Simulation summary

| Crystal | Symmetry | System | Functional | Remark | Result |
|---|---|---|---|---|---|
| stannite-type Cu2ZnGeTe4 | - | +1% biaxial strain parallel to (110) | N12 | - | E(ε) − E(0) 1.321 meV atom⁻¹; mean in-plane normal stress in the tension-positive convention 0.929 GPa |
| YPd5Al4 | P4/mmm | +1.5% uniaxial strain along [100], other dimensions held | r2SCAN+SOC | doubtful: the k-mesh, or the interpolation on it, may be too coarse | E(ε) − E(0) 2.112 meV atom⁻¹; uniaxial stress (tension positive) 2.817 GPa |